First-principles data

crystal, space group, case, method, remark, result
stannite SnCdCu2Se4, -, "Cu-site Cr, 1 in 10", MS-B86bl, "doubtful: the moment doesn't fit the electron count, so bands are partly filled on this k-mesh", net spin moment of the cell 4.75 μB; largest spin moment on one atom 3.991 μB
tetragonal Ni4CoY2Ge3, P-4m2, "Ge-site As (5-fold site), 1 in 9", BEEF-vdW, doubtful, net spin moment of the cell 6.417 μB
M'-type TaGdO4, -, "O-site Si (4-fold site), 1 in 16", GGA-PBEsol, -, net spin moment of the cell 28 μB; largest spin moment on one atom 6.864 μB
Mg6CdZnS8, P4/mmm, "Bi substituting for S (next to 6 Mg), 1 in 16", GGA-PBEsol, doubtful, net spin moment of the cell 0.259 μB; largest spin moment on one atom 0.080 μB
monoclinic Ru3Ca2O8, C2/m, "neutral interstitial Cu atom, 26-atom cell", HISS, -, net spin moment of the cell 7 μB; largest spin moment on one atom 1.359 μB
monoclinic ZrBaGeO5, C2/c, "Ge-site Bi, 1 in 4", r2SCAN meta-GGA, -, net spin moment of the cell 1 μB; largest spin moment on one atom 0.231 μB
hexagonal InGdMg, P-62m, "neutral interstitial Ar atom, 27-atom cell", GGA-PBEsol, -, net spin moment of the cell 63.66 μB; largest spin moment on one atom 7.040 μB
monoclinic V2MgO6, C2/m, "O-site P (5-fold site), 1 in 36", DFT-LDA, -, net spin moment of the cell 0.996 μB; largest spin moment on one atom 0.738 μB
orthorhombic TiSi3O8, Pmmm, "neutral vacant Si site (site 1 of 3), 36-atom cell", MS-B86bl, "doubtful: the moment doesn't fit the electron count, so bands are partly filled on this k-mesh", net spin moment of the cell 3.852 μB; largest spin moment on one atom 0.480 μB
monoclinic C2NH8Br, P2_1/m, "N-site Ge, 1 in 4", optB88-vdW, "doubtful: the moment doesn't fit the electron count, so bands are partly filled on this k-mesh", net spin moment of the cell 0.875 μB; largest spin moment on one atom 0.187 μB
orthorhombic KRb2OCl, Cmcm, "neutral vacant Rb site, 30-atom cell", GGA-PBEsol, -, net spin moment of the cell 1 μB; largest spin moment on one atom 0.246 μB
rhombohedral Tl2ScRbI6, R3, "neutral Sc-on-Tl antisite defect (site 2 of 2), 30-atom cell", BLYP, -, net spin moment of the cell 2 μB; largest spin moment on one atom 0.566 μB
tetragonal Ba2OTe, P4/nmm, "Te-site Sb, 25% Sb", HLE16, -, net spin moment of the cell 1 μB; largest spin moment on one atom 0.344 μB
orthorhombic PbClBr, Pnma, "Pb-site Bi, 1 in 8", GGA-PBEsol, doubtful: it relaxed to a cell whose proportions differ from the given one's by over 8%, net spin moment of the cell 1 μB; largest spin moment on one atom 0.356 μB
orthorhombic MnCaBaTe3, Cmcm, "Te-site Sb (6-fold site), 1 in 18", WC, not the ground state, net spin moment of the cell 29 μB; largest spin moment on one atom 4.325 μB
triclinic Cu3Na2Ge4O12, P-1, "Ge-site Si (5-fold site), 1 in 8", r²SCAN+D3(BJ), not the ground state, net spin moment of the cell 6 μB; largest spin moment on one atom 0.714 μB